Simulation summary

- monoclinic hafnium dioxide in P21/c, monoclinic, substitutional Mg impurity at the Hf site paired with a substitutional W impurity at the Hf site, most favourable atomic arrangement for each defect charge: HSE (remark: the supercell may bias an open shell's anisotropy; not checked against measurements) thermodynamic transition level ε(-1/-2) relative to the valence band maximum at a hydrostatic volumetric strain of -1.5% 4.065 eV, thermodynamic transition level ε(-1/-2) relative to the valence band maximum at a hydrostatic volumetric strain of +1.5% 3.949 eV, defect level E(-1/-2) − Ev, (001) biaxial strain of -2% 4.205 eV, defect level E(-1/-2) − Ev, (001) biaxial strain of +2% 3.849 eV, thermodynamic transition level ε(-1/-2) relative to the valence band maximum, uniaxial stress along [100] giving -1% strain 4.063 eV, thermodynamic transition level ε(-1/-2) relative to the valence band maximum, uniaxial stress along [100] giving +1% strain 3.935 eV
- amorphous mixed oxide of indium, gallium and zinc in the atomic proportions 2:1:2, O atom (bonded to 3 In and 1 Ga; 3.33 Å from the defect) at an O vacancy with one H 2.1 Å away (charge -1; as H on metal; the missing O was bonded to 3 In and 1 Zn; the metals nearest to the vacant site are Zn at 1.7 Å, In at 1.7 Å, In at 2.1 Å, In at 2.6 Å and Zn at 3.6 Å): LAK on r2SCAN geometries (remark: such values missed their lab check; a learned potential made the glass; it may ionize in a larger cell; metals trap two of the electrons, and in HSE06 such forms are almost never as stable as charge +1) electric quadrupole coupling constant C_Q of the O-17 nucleus -4.44 MHz
- α-quartz SiO2 in P3221, interstitial B, net spin 1 μB at charge 0 and 0 μB at charge -1, in a metastable form at charge -1: HISS + one-dimensional multiphonon theory with HSE06 coupling (remark: one charge is never the lowest (negative U); a lower electronic state was found; one vibration describes it poorly; such values missed their lab check badly, and real capture can be far faster) direct MPE electron capture cross section at 300 K (initial charge 0) 7.1e-16 cm²
- PdCu in Pm-3m, cubic, tensile loading in the [100] direction, uniaxial stress state: r²SCAN (remark: this method missed its lab check; in r2SCAN an instability sets in before the peak) ideal strength in tension (first peak of the true stress vs. strain curve) 1.71 GPa, ideal strength to Young's modulus ratio 0.030
- the gas-phase dissociation Pt(CO)3(NMe3) → Pt(CO)2(NMe3) + CO: ωB97M-V//ωB97X-D3(BJ) (remark: not checked against measurements) bond strength (BDE, 0 K) 0.69 eV
- interstitial O in amorphous In-Ga-Zn oxide (In:Ga:Zn = 2:1:1), at a site where it rests at charge 0 as a peroxide ion, with O bonded to In at 2.18 Å, Ga at 2.19 Å, In at 2.24 Å, and O bonded to In at 2.11 Å: HISS (remark: a learned potential made the glass; not checked against measurements, and a related check on crystals missed; a single hole may be bound too weakly; one site in one model; a lower form of another sort isn't counted) effective correlation energy U -1.77 eV
- wurtzite GaN co-doped with Zn (8.33% of cation sites) and Si (8.33% of cation sites), (0001) thin film, in-plane biaxial strain -2%, one Ga40Zn4Si4N48 quasirandom supercell, homogeneous ferroelectric switching along the path through the planar h-BN-like configuration: HSE06 on r2SCAN+rVV10 geometries calculated E_gap (at the transition state) 2.95 eV
- wurtzite indium(III) nitride in P63mc, hexagonal, substitutional Re impurity at the In site: HSE06 + a hydrogenic model with r2SCAN's band mass (remark: an unsure finite-size correction; spin-orbit coupling matters here, and is left out; less sure for a partly filled d or f shell; this method missed its lab check) (+4/+3) level relative to the valence band maximum 0.59 eV, (+4/+3) level's depth below the conduction band minimum 0.09 eV, (+3/+2) level relative to the valence band maximum 0.63 eV, (+3/+2) level's depth below the conduction band minimum 0.05 eV, (+2/+1) level relative to the valence band maximum 0.66 eV, (+2/+1) level's depth below the conduction band minimum 0.02 eV
- formation of Rh(CH2CHCH2)2* and CH2CHCH2* from Rh(CH2CHCH2)3* on the (111) facet of Rh already carrying 1.9 CH2CHCH2* per nm², slab cell with a surface area of 1.57 nm²: harmonic transition-state theory on rev-vdW-DF2 (remark: this method missed its lab check on clean surfaces' barriers; the barrier may be far too high, as the path may not begin at the reactant's lowest pose; DFT didn't follow the whole path; may be too fast, as any rise to the separated fragments isn't counted) log10 k_fwd (s⁻¹) at 200 °C 4.7, log10 k_fwd (s⁻¹) at 300 °C 6.2, log10 k_fwd (s⁻¹) at 400 °C 7.2
- hydroxylated α-Al2O3(0001) surface with 15.3 bridging OH groups per nm², C atom (in a molecule with no bond to the surface; bonded to 2 H, N and C; one of 8 alike) of intact adsorbed Hf(NEt2)4, surface coverage 0.73 nm⁻²: r2SCAN ΔSCF on r2SCAN+rVV10 geometries (remark: its lab check passed, but had no case like this) C 1s BE (vs. E_vac of the adsorbate-free surface, one-point calibration to experiment) 289.93 eV
- lead zirconate titanate 50/50 in R3m, rhombohedral, substitutional Ru impurity at the Zr site: DD-RSH-CAM (remark: a charge may not be stable; the carriers may be the host's own; a further charge may be stable) lower end of the stable charge-state range -4 e
- elemental silicon in Fd-3m, cubic, Au on an interstitial site at the Shockley partial with a 90° angle between Burgers vector and dislocation line, Burgers vector 1/6⟨112⟩, line along ⟨110⟩, glide plane (111), core structure: glide set, with the double-period reconstruction, one defect per 15.4 Å of line: r²SCAN distance between gold and its closest atom in the bulk, charge +1 2.45 Å, net charge on the gold atom from Löwdin population analysis, for the bulk defect with total charge +1 0.77 e
- step Si2H6* → SiH3SiH2* + H* on Si-precovered CsCl-type RuSi(110) (Ru/Si termination, 14.4 Si nm⁻²), slab cell with a surface area of 0.97 nm²: harmonic transition-state theory on rev-vdW-DF2 (remark: this method missed its lab check on clean surfaces' barriers) log10 k_fwd (s⁻¹) at 200 °C 5.3, log10 k_fwd (s⁻¹) at 300 °C 6.5, log10 k_fwd (s⁻¹) at 400 °C 7.3, log₁₀ of the surface reaction probability per collision from the gas phase at 300 °C -5.7
- the aqueous cleavage of the Si-Si bond of SiH2(SiH3)-SiH3 (a cluster model of silicon) by F⁻, 6 further explicit waters, etchant at 1 mol/L, associative path: ωB97M-V/SMD//B3LYP-D4 (remark: this method missed its lab check; the change with temperature is unreliable) effective activation Gibbs energy at 80 °C (maximum rise above the lowest preceding minimum, reactants included) 110.0 kJ/mol, base-10 logarithm of the per-bond Eyring rate in s⁻¹ at 80 °C and an etchant concentration of 1 mol L⁻¹ -3.4
- clean TiN(100), etch step *NH2 + *NH → *N + NH3(g) (NH3 forming from NH2 and a neighbouring NH; once the site has reacted with 3 HBr), 1.16 nm² slab cell: RPBE//r2SCAN+rVV10 (remark: not checked against measurements; a higher saddle may lie on the way; its electronic state is in doubt; the initial surface may have a lower form; the reference surface relaxed to a lower form; the saddle covers only a later part of the step; the saddle covers only part of the step) barrier for the reverse step, starting from the adsorbed products 1.73 eV
- gas-phase abstraction Rh(MeCp)(chd) + H → Rh(cyclo[CH2CHCHCHCHCH])(MeCp) + H2, chd: 1,3-cyclohexadiene: transition-state theory with Eckart tunneling on PW6B95-D3(BJ)//ωB97X-D3(BJ) (remark: not checked against measurements) common logarithm of the high-pressure limiting rate coefficient in cm³ molecule⁻¹ s⁻¹ at 100 °C -11.2, common logarithm of the high-pressure limiting rate coefficient in cm³ molecule⁻¹ s⁻¹ at 200 °C -11.1, common logarithm of the high-pressure limiting rate coefficient in cm³ molecule⁻¹ s⁻¹ at 300 °C -11.0, common logarithm of the high-pressure limiting rate coefficient in cm³ molecule⁻¹ s⁻¹ at 400 °C -10.9
- dissociation of adsorbed Co(CH2CHCH2)(CO)3 into adsorbed Co(CO)3 and CH2CHCH2 on the Co/Si-terminated CoSi(100) surface already bearing 2.6 CH2CHCH2 per nm², slab cell with a surface area of 1.56 nm²: rev-vdW-DF2 transition-state Co–C bond length for the bond being broken 2.97 Å, ν_imag of the transition state (magnitude, slab frozen) 238 cm⁻¹, net Bader charge of the adsorbate at the transition state -1.52 e, ZPE correction to Ea,fwd -0.08 eV
- 4H-SiC in P63mc, Sc on Si's site next to interstitial H, 4H polytype, charge 0, on the Si site with 4 C at 1.88 to 1.89 Å, atom: C with 3 Si at 1.83 to 1.84 Å and 1 Sc at 2.11 Å, 2.1 Å from the defect: r²SCAN ground-state Bader charge of C -2.62 e, Δq_Bader(C) relative to the pristine bulk 0.11 e
- sphalerite zinc telluride, substitutional F impurity at the Te site, defect charge +1, F in a relaxed off-site position, scattering by free carriers excluded, 1e20 defects per cm³: r2SCAN + T-matrix and Boltzmann transport (remark: this method missed its lab check on dopants that give free carriers; the defect's scattering is probably a little low) κph at T = 200 K 8.72 W m⁻¹ K⁻¹, κph at T = 400 K 5.66 W m⁻¹ K⁻¹, κph at T = 600 K 4.22 W m⁻¹ K⁻¹
- Cl-adsorbed GaAs(110) (θ = 8.9 Cl/nm², initially adsorbate-free surface), 1.35 nm² slab cell: rev-vdW-DF2//r2SCAN+rVV10 (remark: a rebuilt layer, which a real surface needn't reach; r2SCAN+rVV10 missed its lab check on level shifts) change in the vacuum level from the unmodified surface, with potentials aligned deep in the slab 1.30 eV
- aqueous deprotonation step [Ag(C3H2O4)(H2O)]⁻ → [Ag(C3H2O4)(OH)]²⁻ + H⁺, ligand, in any protonation state: malonate: r2SCAN-D4/SMD//B3LYP-D4 with 12 explicit outer waters (remark: the same calculation in ωB97M-V/SMD missed its lab check; the method's mean absolute error on like measurements is 2.6 log units) −log₁₀ Ka (T = 25 °C) 9.2
- silicon carbodiimide nitride in Aea2, orthorhombic, substitutional Pd impurity at the C site: r²SCAN (remark: this charge state isn't settled) nearest-neighbor Pd-N distance (charge state +2) 1.79 Å, displacement of Pd from the lattice site in charge state +2 1.26 Å, nearest-neighbor Pd-N distance (charge state +1) 1.84 Å, displacement of Pd from the lattice site in charge state +1 1.27 Å, nearest-neighbor Pd-N distance (charge state 0) 1.81 Å, displacement of Pd from the lattice site in charge state 0 1.11 Å
- Ru in P63/mmc, cleavage through a sheet of Fe on Ru sites in the (0001) plane, 3.95 Fe per nm² or 1 per 4 primitive cells of the plane, neutral cell, cut between atomic planes 2.13 Å apart: r²SCAN (remark: not checked against measurements) rigid ΔW_sep per Fe atom (doped minus pure crystal) -0.55 eV, peak tensile stress in unrelaxed cleavage 37.2 GPa, relative change in maximum cleavage stress compared with the pristine crystal -6.1 %
- Al(N(CH3)2)3* + RuCl2(CO)3* → Al(N(CH3)2)3Cl* + RuCl(CO)3* on the Al/Ru-terminated RuAl(110) surface: rev-vdW-DF2 (remark: this method puts whole depositions too far uphill) reaction energy with each species adsorbed separately -0.44 eV